| Crystal | Symmetry | System | Functional | ¹³C hyperfine A-tensor eigenvalue closest to zero [MHz] | ¹³C hyperfine principal value A2 (intermediate in magnitude) [MHz] | Largest-magnitude principal value of the ¹³C hyperfine tensor [MHz] | Core spin-polarisation contribution to the ¹³C Fermi contact term [MHz] |
|---|---|---|---|---|---|---|---|
| 4H-SiC | P63mc | Mg on Si's site, 4H polytype, charge +1, spin 3/2, on the quasi-cubic site of Si, about C3v symmetry, nucleus: C with 3 Si at 1.86 Å and 1 Mg at 2.16 Å, with the most spin, mean of 4 alike | hybrid DFT (HSE06) | -1.13 | -1.54 | 42.4 | -17.6 |